DFT results

rev-vdW-DF2 predicts that Hf3Ti2Se9Te (space group P3m1) (-4.5% uniaxial strain along [11-20]) has a volume of 23 Å³ per atom.
EAM (force field) predicts that CoCu (space group P-3m1, trigonal) has an elastic constant C44 of 47.39 GPa, a Poisson's ratio (Hill average) of 0.327, a longitudinal speed of sound in a polycrystal of 4.988 km/s, a transverse speed of sound in a polycrystal of 2.528 km/s and an elastic Debye temperature of 373.9 K.
r2SCAN+D3(BJ) predicts that SbCl5 (space group P2_1/c, monoclinic) (under 3 GPa) has a calculated smallest direct gap of 2.051 eV.
r2SCAN meta-GGA predicts that NiCu2 (space group P-3m1, trigonal) has a volume of 11 Å³ per atom.